Calculated properties

compound  case  method  remark  result
the reaction Ru(chd)(CO)3* → Ru(cyclo[CH2CHCHCHCHCH])(CO)3* + H* on Ru(0001) precovered with 10.1 O per nm²  1.59 nm² cell, chd: 1,3-cyclohexadiene  r2SCAN+rVV10//rev-vdW-DF2  the same calculation in rev-vdW-DF2 missed its lab check on clean surfaces' barriers  reaction barrier measured from the adsorbed reactant 1.86 eV; transition-state energy relative to the separately adsorbed products 1.28 eV; ETS − E(gas-phase reactant) -0.49 eV
bond scission of adsorbed PF2 that gives PF* and F* on molybdenum (110)  -  optB88-vdW//rev-vdW-DF2  the same calculation in rev-vdW-DF2 missed its lab check  reaction barrier measured from the adsorbed reactant 0.02 eV